Computed values

crystal, case, theory, remark, ¹⁷O C_Q [MHz]
low-density amorphous structure of InGaZnO₄ at 5.53 grams per cubic centimetre, "O atom (bonded to 1 In, 1 Ga and 1 Zn at 1.89 to 2.14 Å), defect-free, melt-quenched sample 7", r2SCAN with semicore states, such values missed their lab check; a learned potential made the glass, 4.48